Computed values

Ca2Pt2Cd (Immm) by r2SCAN => lowest optical phonon at the zone centre (negative if imaginary) 73.43 cm⁻¹, electron-phonon coupling constant λ 0.245, electrons' mean free path at 300 K 14.77 nm
ordered CeMnSi0.25Ge0.75 (#107), external pressure of 15 GPa by r2SCAN => lowest optical phonon at the zone centre (negative if imaginary) 71.67 cm⁻¹
La2NiSn (R3m) by PBEsol => lowest optical phonon at the zone centre (negative if imaginary) 74.18 cm⁻¹
Pd3Se2 (#155) by MACE-MPA-0 (machine-learned potential) => lowest optical phonon at the zone centre (negative if imaginary) 83.70 cm⁻¹
Si5CGe4 (#119) by HSE06 => lowest optical phonon at the zone centre (negative if imaginary) 83.70 cm⁻¹
AsSBr (#2) by optB88-vdW => lowest optical phonon at the zone centre (negative if imaginary) 47.15 cm⁻¹
thortveitite-type Sc2Ge2O7, -1.5% equibiaxial strain in (100) by PBEsol => lowest optical phonon at the zone centre (negative if imaginary) -55.19 cm⁻¹
Rb2CdZnAs2 (P-6m2) by PBEsol => lowest optical phonon at the zone centre (negative if imaginary) 39.12 cm⁻¹
ordered GaP0.25As0.5Sb0.25 (#160) by GFN1-xTB (tight binding) => lowest optical phonon at the zone centre (negative if imaginary) 27.31 cm⁻¹
CuScSe2 (#166) by r2SCAN => lowest optical phonon at the zone centre (negative if imaginary) 62.96 cm⁻¹
BeCdHg2Te4 (P-42m) by PET-OMAD-S+D3(BJ) (machine-learned potential) => lowest optical phonon at the zone centre (negative if imaginary) 12.48 cm⁻¹, mean lattice thermal conductivity at 300 K 1.183 W/(m K), lattice thermal conductivity across the c axis at 300 K 1.237 W/(m K), lattice thermal conductivity along the c axis at 300 K 1.076 W/(m K), mean lattice thermal conductivity at 300 K with a single isotope of each element 1.188 W/(m K)
Mg2Si (#225), +1.5% equibiaxial strain in (110) by PBEsol+D3(BJ) => lowest optical phonon at the zone centre (negative if imaginary) 256.6 cm⁻¹
ZnPb2Se3 (#9), with the lattice vectors of Cd2ZnSe3 by HSE06 => lowest optical phonon at the zone centre (negative if imaginary) 27.07 cm⁻¹
MnHf3P4 (#156) by PBEsol => lowest optical phonon at the zone centre (negative if imaginary) 92.92 cm⁻¹
ZnRb2GeS4 (#121) by PBEsol => lowest optical phonon at the zone centre (negative if imaginary) 55.21 cm⁻¹, mean electronic relative permittivity 4.744, long-wavelength refractive index (mean over directions) 2.178, birefringence (extraordinary less ordinary index) 0.277
AgInTe2 (R3m) by PET-OMat-S (machine-learned potential) => lowest optical phonon at the zone centre (negative if imaginary) 23.20 cm⁻¹